First-principles data

We ran DFT-PBEsol on LaNbSi3 (space group #194) and found that its bulk modulus B0 is 124 GPa.

When FePtNi (space group C2) is calculated with EAM (force field), the bulk modulus B0 is 193 GPa.

When Sc2Cu4AlGa5 (space group #65) is calculated with DFT-PBEsol, the bulk modulus B0 is 110 GPa.

When Zr6AlCrO2 (space group #38) is calculated with DFT-HSE06, the bulk modulus B0 is 150 GPa.

We ran MACE-MPA-0+D3(BJ) (machine-learned potential) on BaTa2O6 (space group #162) and found that its bulk modulus B0 is 91 GPa.

When Fe5Co3Ni2 (space group #12) is calculated with EAM (force field), the bulk modulus B0 is 163 GPa.

When V9W (space group P21/m) is calculated with MACE-MPA-0 (machine-learned potential), the bulk modulus B0 is 197 GPa.

When V2Co2Zn (space group #127) is calculated with MACE-MPA-0 (machine-learned potential), the bulk modulus B0 is 165 GPa.

When GaAl4B3P8 (space group #8) is calculated with PET-MAD-S 1.6 (machine-learned potential), the bulk modulus B0 is 98 GPa.

When Ba4Mg5Y (space group #123) is calculated with PET-OMat-S (machine-learned potential), the bulk modulus B0 is 18 GPa.

We ran DFT (LDA) on RhIn4 (space group #123) and found that its bulk modulus B0 is 77 GPa.

When InAlSe3 (space group #36) is calculated with rev-vdW-DF2, the bulk modulus B0 is 33 GPa.

When Ba4InGa3Bi4 (space group #156) is calculated with PET-MAD-S 1.6 (machine-learned potential), the bulk modulus B0 is 34 GPa.

When Mn3PtNi4 (space group #65) is calculated with DFT-PBEsol, the bulk modulus B0 is 190 GPa.

When Ti5Pd2NiSi8 (space group #6) is calculated with PET-OMat-S (machine-learned potential), the bulk modulus B0 is 143 GPa.

We ran DFT-r2SCAN on ScInN2 (space group Pmc21) and found that its bulk modulus B0 is 142 GPa.

When Ta2NbAl2 (space group #127) is calculated with DFT-PBEsol, the bulk modulus B0 is 178 GPa.

We ran SevenNet-0 (machine-learned potential) on MoNi2Cu (space group P4/mmm) (remark: doubtful: it relaxed to a cell whose proportions differ from the given one's by over 8%) and found that its bulk modulus B0 is 256 GPa.

When Al5P3As2 (space group #5) is calculated with DFT-PBEsol, the bulk modulus B0 is 81 GPa.

We ran DFT-PBEsol on MgFeF4 (space group C2/c) and found that its bulk modulus B0 is 89 GPa.

When NbW4 (space group #12) is calculated with DFT-PBEsol, the bulk modulus B0 is 294 GPa.

We ran MACE-MPA-0 (machine-learned potential) on TaNb3Ir5 (space group #44) and found that its bulk modulus B0 is 270 GPa.

We ran DFT-r2SCAN on CdHgMg4S4Se2 (space group #6) and found that its bulk modulus B0 is 56 GPa.

We ran DFT-PBEsol on MgLaYAl (space group #216) and found that its bulk modulus B0 is 51 GPa.